DFT (LDA) run on PdLaMgSi2(100) surface (space group I-4m2), slab thickness = 12.5 Å finished: WF = 3.9 eV
DFT-PBEsol run on Pd3Mo2(110) surface (space group I4/mmm), slab thickness = 3.8 Å finished: WF = 4.7 eV
DFT-PBEsol run on CuPt2Hf(100) surface (space group Pmmn), slab thickness = 9.1 Å finished: WF = 4.9 eV
DFT-HSE06 run on Pd2Ti(001) surface (space group I4/mmm), slab thickness = 8.6 Å finished: WF = 4.7 eV
WC run on Ga2Ba3Ge2(010) surface (space group Immm), slab thickness = 10.0 Å finished: WF = 1.3 eV
DFT-PBEsol run on Sn2InAg3(010) surface (space group Cmcm), slab thickness = 12.8 Å finished: WF = 4.3 eV
HSEsol run on In2AgNi2(11-20) surface (space group P3m1), slab thickness = 4.3 Å finished: WF = 4.3 eV
r2SCAN+SOC run on TiZr2HfN4(11-20) surface (space group P3m1), slab thickness = 6.2 Å finished: WF = 3.8 eV